Computed values

crystal & functional & energy from the start [eV] \\
\hline
Si: the Si(001) surface with 1 C, 1 O and 1 H added, structure 6879d3 & r²SCAN & -0.38 \\